Relaxed structures from a DFT study of interstitial N at the coincidence interface of Pnma NiSi(010) with Ta-terminated WC-type TaN(0001)

They can include metastable forms and reference structures, such as a clean host or a free molecule. Learned potentials proposed many of the starting structures, and made any amorphous part.

A slab (N58Ni72Si72Ta76), relaxed in r2SCAN with the first 58 atoms held:
278
Lattice="5.1101 5.5699 0 -15.3303 11.1397 0 0 0 34.4" pbc="T T F"
N -0.074 0.085 13.691
N -1.903 2.437 13.698
N 1.021 2.714 13.693
N -3.801 4.75 13.738
N -0.84 5.051 13.725
N 2.139 5.364 13.677
N 0.242 7.666 13.691
N -10.554 9.184 13.733
N -7.588 9.476 13.725
N -4.634 9.766 13.745
N -12.416 11.509 13.699
N -9.488 11.824 13.68
N -6.497 12.125 13.7
N -11.359 14.149 13.678
N -8.415 14.457 13.674
N -8.675 6.841 13.757
N -5.695 7.109 13.754
N -2.747 7.384 13.77
N -1.7 10.045 13.775
Ta 0.819 4.392 15.137
Ta 1.862 7.042 15.098
Ta -7.904 11.197 15.1
Ta -12.706 13.131 15.128
Ta -9.766 13.466 15.105
Ta -6.839 13.784 15.136
Ta -0.34 1.745 15.156
Ta -2.147 4.115 15.248
Ta 3.726 4.629 15.182
Ta -7.13 6.185 15.24
Ta -4.139 6.348 15.224
Ta -1.116 6.737 15.195
Ta -8.928 8.512 15.241
Ta -5.986 8.781 15.188
Ta -3.072 9.076 15.245
Ta -0.087 9.301 15.15
Ta -13.846 10.562 15.159
Ta -10.824 10.837 15.226
Ta -4.951 11.445 15.183
Si 2.403 5.701 17.246
Ni -6.505 12.171 17.19
Ni 1.123 1.718 17.268
Si -0.159 3.743 17.339
Ni 0.737 7.537 17.307
Si -10.601 8.76 17.346
Si -7.922 10.109 17.319
Si -12.514 11.301 17.301
Si -9.82 14.911 17.269
Ni -1.857 2.303 17.388
Si -2.525 5.937 17.367
Si -5.017 9.732 17.426
Si -2.6 10.581 17.409
Ni -8.991 12.522 17.361
Ni -11.563 13.456 17.361
Si -5.064 4.278 17.529
Ni -9.11 6.964 17.486
Ni -4.237 7.472 17.526
Ni -6.747 7.99 17.485
Ni -1.676 8.162 17.463
Ta -0.317 1.745 6.504
Ta -5.16 3.797 6.535
Ta -2.203 4.093 6.522
Ta 0.757 4.385 6.508
Ta 3.72 4.674 6.5
Ta -7.036 6.136 6.544
Ta -4.082 6.434 6.542
Ta -1.127 6.73 6.529
Ta 1.832 7.024 6.513
Ta -8.913 8.476 6.529
Ta -5.958 8.771 6.54
Ta -3.004 9.069 6.544
Ta -13.758 10.533 6.501
Ta -10.797 10.822 6.509
Ta -7.837 11.114 6.519
Ta -4.88 11.408 6.535
Ta -12.685 13.173 6.5
Ta -9.722 13.462 6.502
Ta -6.761 13.753 6.514
N -0.049 0.083 7.969
N -1.935 2.432 7.981
N 1.026 2.723 7.971
N -3.819 4.775 8.005
N -0.861 5.069 7.99
N 2.1 5.362 7.974
N -8.652 6.82 8.007
N -5.698 7.114 8.014
N -2.743 7.412 8.011
N 0.214 7.707 7.996
N -10.532 9.165 7.986
N -7.575 9.456 7.999
N -4.619 9.752 8.011
N -1.666 10.049 8.014
N -12.418 11.513 7.971
N -9.458 11.803 7.977
N -6.498 12.096 7.99
N -11.344 14.153 7.967
N -8.382 14.444 7.972
Ta -0.329 1.746 9.38
Ta -5.173 3.797 9.415
Ta -2.214 4.091 9.402
Ta 0.746 4.385 9.385
Ta 3.705 4.677 9.376
Ta -7.054 6.139 9.427
Ta -4.097 6.434 9.424
Ta -1.139 6.729 9.409
Ta 1.821 7.023 9.388
Ta -8.934 8.484 9.41
Ta -5.976 8.777 9.421
Ta -3.021 9.071 9.427
Ta -13.776 10.539 9.378
Ta -10.817 10.83 9.388
Ta -7.858 11.123 9.395
Ta -4.899 11.416 9.414
Ta -12.701 13.177 9.376
Ta -9.742 13.469 9.376
Ta -6.782 13.762 9.39
N -0.055 0.083 10.825
N -1.933 2.433 10.835
N 1.021 2.723 10.825
N 2.099 5.359 10.825
N -10.544 9.173 10.845
N -12.426 11.514 10.828
N -9.472 11.806 10.831
N -6.507 12.104 10.843
N -11.352 14.155 10.82
N -8.393 14.45 10.824
N -3.821 4.771 10.867
N -0.863 5.066 10.851
N -8.66 6.827 10.871
N -5.705 7.114 10.878
N -2.748 7.409 10.877
N 0.211 7.704 10.851
N -7.586 9.46 10.856
N -4.627 9.754 10.873
N -1.673 10.048 10.881
Ta -0.326 1.747 12.269
Ta -5.168 3.787 12.303
Ta -2.205 4.087 12.304
Ta 0.754 4.381 12.273
Ta 3.706 4.676 12.267
Ta -7.055 6.138 12.331
Ta -4.093 6.426 12.326
Ta -1.135 6.72 12.303
Ta 1.833 7.02 12.264
Ta -8.935 8.492 12.311
Ta -5.978 8.777 12.313
Ta -3.019 9.066 12.332
Ta -13.778 10.54 12.27
Ta -10.822 10.831 12.289
Ta -7.861 11.127 12.272
Ta -4.901 11.421 12.305
Ta -12.703 13.177 12.261
Ta -9.748 13.473 12.254
Ta -6.785 13.772 12.279
Si -0.546 1.053 18.806
Ni 3.726 4.472 18.803
Si 2.02 2.969 18.879
Ni -14.131 10.652 18.914
Si -7.945 13.863 18.87
Si -3.295 3.028 19.013
Ni -1.58 4.534 19.008
Ni 0.972 5.106 18.955
Si -0.659 6.732 18.993
Ni -11.562 10.012 19.03
Si -10.642 12.145 18.977
Ni -4.051 5.282 19.21
Si -5.767 6.773 19.161
Si -8.238 8.351 19.189
Si -3.157 8.535 19.219
Ni -6.538 10.002 19.184
Si -5.623 12.189 19.241
Ni -1.452 10.084 19.284
Ni -9.01 10.607 19.259
Ni -3.974 10.692 19.325
Ni -1.571 2.325 20.52
Si 2.678 5.695 20.515
Ni -11.707 13.5 20.539
Ni 1.029 1.653 20.554
Si 0.115 3.833 20.61
Si -12.588 11.306 20.617
Si -10.016 14.999 20.554
Ni 0.991 7.247 20.686
Ni -9.141 12.815 20.686
Si -4.957 3.89 20.845
Si -2.399 5.785 20.772
Ni -1.537 7.948 20.819
Si -10.075 9.378 20.777
Si -7.466 11.272 20.843
Ni -6.639 13.471 20.817
Si -7.483 5.752 20.934
Ni -9.195 7.217 20.932
Ni -4.103 7.267 20.893
Ni -6.647 7.923 20.942
Si -4.986 9.44 20.916
Si -0.599 1.062 22.195
Si 1.998 2.921 22.21
Ni 3.668 4.449 22.202
Si -3.099 2.934 22.316
Ni -1.426 4.451 22.326
Ni 1.121 5.108 22.286
Ni -14.232 10.716 22.268
Si -10.814 12.251 22.284
Si -0.548 6.645 22.408
Ni -11.691 10.051 22.366
Ni -9.137 10.716 22.391
Si -8.277 14.124 22.353
Ni -3.971 5.136 22.493
Si -3.102 8.523 22.538
Si -5.713 12.2 22.523
Si -5.664 6.644 22.582
Si -8.24 8.536 22.552
Ni -6.554 10.027 22.585
Ni -1.417 10.03 22.566
Ni -3.998 10.695 22.584
Ni 1.008 1.668 23.9
Ni -1.496 2.317 23.897
Si 0.177 3.827 23.947
Ni -11.804 13.512 23.932
Si 2.738 5.621 23.959
Ni 1.097 7.21 23.992
Si -12.641 11.314 24.002
Ni -9.257 12.87 23.986
Si -10.154 15.075 23.978
Si -2.322 5.73 24.083
Si -10.146 9.459 24.061
Si -7.595 11.346 24.14
Ni -6.712 13.532 24.101
Si -4.871 3.859 24.184
Ni -9.22 7.236 24.157
Ni -4.019 7.23 24.201
Ni -6.63 7.899 24.25
Ni -1.443 7.915 24.154
Si -7.503 5.709 24.276
Si -4.958 9.427 24.267
Si -0.643 1.042 25.536
Si -2.927 2.887 25.604
Ni -1.289 4.487 25.642
Ni 1.181 5.021 25.586
Ni -14.242 10.743 25.611
Si -10.799 12.327 25.606
Si 1.881 2.753 25.746
Ni 3.627 4.435 25.694
Si -8.357 8.633 25.743
Ni -9.202 10.734 25.667
Si -8.356 14.173 25.666
Si -0.344 6.64 25.793
Si -3.025 8.579 25.788
Ni -11.748 10.115 25.76
Ni -6.636 10.079 25.792
Si -5.782 12.237 25.759
Ni -3.863 5.094 25.864
Si -5.602 6.584 25.881
Ni -1.299 10.023 25.922
Ni -4.05 10.745 25.895
Ni -6.756 7.972 27.168
Ni -11.663 13.57 27.244
Ni 0.691 1.383 27.348
Ni 1.451 7.158 27.323
Ni -3.983 7.276 27.288
Ni -9.328 7.373 27.285
Ni -1.353 7.876 27.322
Ni -6.862 13.532 27.284
Si -2.208 5.879 27.403
Si -12.59 11.54 27.36
Si -4.721 3.636 27.474
Si 0.05 3.674 27.461
Si -7.555 5.984 27.505
Si -10.19 9.409 27.457
Si -5.078 9.274 27.584
Si -8.012 11.465 27.577
Ni -2.442 3.736 27.693
Si -10.162 15.858 27.732
Si 1.978 5.047 27.762
Ni -10.284 11.595 27.762
Si -1.478 1.734 27.902
N 3.504 4.238 27.881
Ni -2.949 9.518 27.895
Ni -5.87 11.275 27.853
Si -9.234 13.639 27.873
